Computed values

## Si₂H₆* → SiH₃SiH₂* + H* on Ir(111) with 2.5 nm⁻² of preadsorbed N,N'-dimethylacetamidinate, 1.61 nm² cell, Me-amd: N,N'-dimethylacetamidinate
harmonic transition-state theory on rev-vdW-DF2 results
remark: this method missed its lab check on clean surfaces' barriers; a bond is so stretched that an adsorbate may be little more than its pieces; the saddle is mainly another motion than the bond's breaking; further bonds break past the saddle
log10 of the reverse rate constant in s⁻¹ at 300 °C, per site at unit coverages: -8.3

## bond scission in adsorbed SiH₂I₂ yielding SiHI₂* + H* on the Si/Ti-terminated (131) plane of the C54 polymorph of TiSi₂ (Miller indices for a < b < c)
harmonic transition-state theory on r2SCAN+rVV10//rev-vdW-DF2 results
remark: the same calculation in rev-vdW-DF2 missed its lab check on barriers; it probably has a faster way to split
log10 of the reverse rate constant in s⁻¹ at 300 °C, per site at unit coverages: 5.6
log₁₀ of the surface reaction probability per collision from the gas phase at 300 °C: 0.0

## reaction W(C6H6)2* + O* → W(cyclo[CCHCHCHCHCH])(C6H6)* + OH* on W(110)
harmonic transition-state theory on optB88-vdW//rev-vdW-DF2 results
remark: the same calculation in rev-vdW-DF2 missed its lab check on barriers; an adsorbate's ring lies on the surface, and has nearly left its metal
log10 of the reverse rate constant in s⁻¹ at 300 °C, per site at unit coverages: -25.8

## the reaction H2O2* → 2 OH* on Mo(110) precovered with 3.6 PF3 per nm², 1.12 nm² cell
harmonic transition-state theory on RPBE//rev-vdW-DF2 results
remark: a lower path, on which other bonds change too, may exist; no saddle, as the path falls straight to the products; may be too fast, as any rise to the separated fragments isn't counted; a reactant or product has no intact minimum
log10 of the reverse rate constant in s⁻¹ at 300 °C, per site at unit coverages: -33.0

## the reaction CO2* → CO* + O* on Si/Ti-terminated Ti5Si3(0001)
harmonic transition-state theory on optB88-vdW//rev-vdW-DF2 results
remark: the same calculation in rev-vdW-DF2 missed its lab check on barriers; the program warned about an electronic state; an adsorbed atom has sunk below the surface; the saddle is mainly another motion than the bond's breaking
log10 of the reverse rate constant in s⁻¹ at 300 °C, per site at unit coverages: -19.1

## reaction ScCp3* → ScCp2* + (Cp)* on Sc/Si-terminated ScSi(010) (axes c < a < b)
harmonic transition-state theory on r2SCAN+rVV10//rev-vdW-DF2 results
remark: the same calculation in rev-vdW-DF2 missed its lab check on barriers; only an estimate, as no saddle converged
log10 of the reverse rate constant in s⁻¹ at 300 °C, per site at unit coverages: 2.6
log₁₀ of the surface reaction probability per collision from the gas phase at 300 °C: 0.0

## reaction Si2H6* → 2 SiH3* on Rh(211) precovered with 1.7 hfac per nm², 1.78 nm² cell, hfac: hexafluoroacetylacetonate
harmonic transition-state theory on optB88-vdW//rev-vdW-DF2 results
remark: the same calculation in rev-vdW-DF2 missed its lab check on clean surfaces' barriers; an adsorbed state may be short-lived; the layer has a lower arrangement that the search missed; the layer rearranges into a higher form than its reference, and a lower one may exist; the search may have missed a lower arrangement of the layer; the path may rise further; only an estimate, as no saddle converged
log10 of the reverse rate constant in s⁻¹ at 300 °C, per site at unit coverages: -26.4

## SiH₂Cl₂(ad) → SiHCl₂(ad) + H(ad) on Ni/Si-terminated NiSi(111) precovered with 6.9 × 10¹⁴ Cl atoms/cm², simulation cell of 1.16 nm² in the surface plane
harmonic transition-state theory on rev-vdW-DF2 results
remark: this method missed its lab check on clean surfaces' barriers; the layer rearranges into a higher form than its reference, and a lower one may exist
log10 of the reverse rate constant in s⁻¹ at 300 °C, per site at unit coverages: 8.9

## F transfer to the surface (TaF₅* → TaF₄* + F*) on the Al-terminated Al₃Ta(110) slab with a preadsorbed I layer of 2.9 atoms nm⁻², simulation cell of 1.4 nm² in the surface plane
harmonic transition-state theory on rev-vdW-DF2 results
remark: this method missed its lab check on clean surfaces' barriers
log10 of the reverse rate constant in s⁻¹ at 300 °C, per site at unit coverages: 10.2
log10 of the probability of reaction per impinging gas molecule at 300 °C, provided the layer does not block it: 0.0

## the reaction Si3H8* + Br* → SiH3SiH2SiH2* + HBr* on Si-terminated Mo3Si(110) precovered with 7.4 Br per nm², 1.35 nm² cell
harmonic transition-state theory on RPBE//rev-vdW-DF2 results
remark: the barrier may be too high, as the path starts above the reactants' lowest state; the layer rearranges into a higher form than its reference, and a lower one may exist
log10 of the reverse rate constant in s⁻¹ at 300 °C, per site at unit coverages: -10.8

## SiH₄* + Cl* → SiH₃* + HCl* on Si-terminated CoSi₂(111) with a Cl precoverage of 9.9 per nm², simulation cell of 1.12 nm² in the surface plane
harmonic transition-state theory on r2SCAN+rVV10//rev-vdW-DF2 results
remark: the same calculation in rev-vdW-DF2 missed its lab check on clean surfaces' barriers; the surface itself rearranges; the layer rearranges into a lower form than its reference; an adsorbed state may be short-lived; the layer has a lower arrangement that the search missed; the barrier may be too high, as the path starts above the reactants' lowest state; the layer rearranges into a higher form than its reference, and a lower one may exist; may include a further rebuilding of the surface
log10 of the reverse rate constant in s⁻¹ at 300 °C, per site at unit coverages: -8.9

## the reaction CH3CH2OH* + F* → CH3CH2O* + HF* on Ru(0001) precovered with 11.8 F per nm², 1.02 nm² cell
harmonic transition-state theory on r2SCAN+rVV10//rev-vdW-DF2 results
remark: the same calculation in rev-vdW-DF2 missed its lab check on clean surfaces' barriers; an adsorbed state may be short-lived
log10 of the reverse rate constant in s⁻¹ at 300 °C, per site at unit coverages: 0.4

## elementary step *SiI₃N(CH₃)₂ → *SiI₂N(CH₃)₂ + *I on tetragonal-phase MoSi₂(110) with mixed Mo/Si termination
harmonic transition-state theory on optB88-vdW//rev-vdW-DF2 results
remark: the same calculation in rev-vdW-DF2 missed its lab check on barriers; an adsorbate has partly split; only an estimate, as no saddle converged; further bonds break past the saddle
log10 of the reverse rate constant in s⁻¹ at 300 °C, per site at unit coverages: 1.5

## dissociation Si₂H₆* → SiH₃SiH₂* + H* on the mixed Ru/Si-terminated RuSi(110) surface (CsCl structure) precovered with 6.2 CO per nm², simulation cell of 0.97 nm² in the surface plane
harmonic transition-state theory on optB88-vdW//rev-vdW-DF2 results
remark: the same calculation in rev-vdW-DF2 missed its lab check on clean surfaces' barriers; the saddle has no imaginary mode on a rigid slab
log10 of the reverse rate constant in s⁻¹ at 300 °C, per site at unit coverages: 3.8

## reaction Zr(C2H5)Cp2Cl* + H* → ZrCp2Cl* + C2H6* on Al-terminated D023-ZrAl3(110)
harmonic transition-state theory on rev-vdW-DF2 results
remark: this method missed its lab check on barriers
log10 of the reverse rate constant in s⁻¹ at 300 °C, per site at unit coverages: -2.5

## the reaction SiHCl3* → SiHCl2* + Cl* on Si-terminated MnP-type RhSi(011) (axes b < a < c) precovered with 12.6 Si per nm², 1.58 nm² cell
harmonic transition-state theory on optB88-vdW//rev-vdW-DF2 results
remark: the same calculation in rev-vdW-DF2 missed its lab check on clean surfaces' barriers; the surface itself rearranges; the search may have missed a lower arrangement of the layer; the saddle is mainly another motion than the bond's breaking
log10 of the reverse rate constant in s⁻¹ at 300 °C, per site at unit coverages: 0.9

## elementary step H₂* → 2 H* on the Al/Ir-terminated (110) surface of IrAl bearing 8.8 preadsorbed Cl per nm², simulation cell of 1.02 nm² in the surface plane
harmonic transition-state theory on optB88-vdW//rev-vdW-DF2 results
remark: the same calculation in rev-vdW-DF2 missed its lab check on clean surfaces' barriers; the surface itself rearranges; the barrier may be too low, as DFT didn't follow the whole path
log10 of the reverse rate constant in s⁻¹ at 300 °C, per site at unit coverages: -3.1

## reaction Hf(N(CH3)2)3(Cp)* → Hf(cyclo[CCHCHCHCH])(N(CH3)2)3* + H* on Si-terminated HfSi(210) (axes b < c < a)
harmonic transition-state theory on r2SCAN+rVV10//rev-vdW-DF2 results
remark: the same calculation in rev-vdW-DF2 missed its lab check on barriers; an adsorbate's ring lies on the surface, and has nearly left its metal
log10 of the reverse rate constant in s⁻¹ at 300 °C, per site at unit coverages: -3.3

## dissociation of adsorbed AlH(CH₃)₂ into adsorbed AlH(CH₃) and CH₃ on the Al/Sc-terminated Al₃Sc(111) surface bearing 8.6 Br atoms per nm², simulation cell of 1.16 nm² in the surface plane
harmonic transition-state theory on RPBE//rev-vdW-DF2 results
remark: an adsorbed state may be short-lived; no saddle, and the path may rise further
log10 of the reverse rate constant in s⁻¹ at 300 °C, per site at unit coverages: 13.1

## reaction Al(iPr-amd)(C2H5)2* → Al(iPr-amd)(C2H5)* + C2H5* on Al-terminated NiAl(100), iPr-amd: N,N'-diisopropylacetamidinate
harmonic transition-state theory on RPBE//rev-vdW-DF2 results
log10 of the reverse rate constant in s⁻¹ at 300 °C, per site at unit coverages: -1.9
log₁₀ of the surface reaction probability per collision from the gas phase at 300 °C: -16.9

## Si₂H₆* + F* -> SiH₃SiH₂* + HF* step on the Si-terminated Mo₅Si₃(110) slab
harmonic transition-state theory on r2SCAN+rVV10//rev-vdW-DF2 results
remark: the same calculation in rev-vdW-DF2 missed its lab check on barriers; an earlier saddle may be higher; a reactant or product has no intact minimum
log10 of the reverse rate constant in s⁻¹ at 300 °C, per site at unit coverages: 7.7

## reaction CoCp2* → Co(cyclo[CCHCHCHCH])(Cp)* + H* on Co/Si-terminated CoSi(100)
harmonic transition-state theory on rev-vdW-DF2 results
remark: this method missed its lab check on barriers; an adsorbate's ring lies on the surface, and has nearly left its metal
log10 of the reverse rate constant in s⁻¹ at 300 °C, per site at unit coverages: 1.1

## SiHCl₃* → SiHCl₂* + Cl* on Si-terminated tetragonal WSi₂(112) with 14.5 preadsorbed Si atoms/nm², simulation cell of 1.24 nm² in the surface plane
harmonic transition-state theory on r2SCAN+rVV10//rev-vdW-DF2 results
remark: the same calculation in rev-vdW-DF2 missed its lab check on clean surfaces' barriers; the surface itself rearranges; an adsorbed state may be short-lived; the search may have missed a lower arrangement of the layer; the saddle is mainly another motion than the bond's breaking
log10 of the reverse rate constant in s⁻¹ at 300 °C, per site at unit coverages: -4.5